Simulation summary

We ran transition-state theory on rev-vdW-DF2//r2SCAN+rVV10 (no better than guessing on published processes) on the initial uptake of RuO4 after the inhibitor butylphosphonic acid (100 Pa; a full layer wherever it stays) on adsorbate-free TiN(100) paired with non-crystalline SiO$_2$ bearing 4.1 OH per square nanometre (partial pressure of the precursor: 10 Pa) (remark: this method missed its lab check on sticking probabilities; first steps on ideal surfaces, not a film's selectivity; one patch of a glass that a learned potential made; the slab has a lower form; this approach missed its lab check on selectivity; uptake on TiN(100) is rough) and found that its orders of magnitude in uptake-rate ratio, TiN(100) over SiO$_2$, at 150 °C is -3.1 and its orders of magnitude in uptake-rate ratio, TiN(100) over SiO$_2$, at 250 °C is -2.7.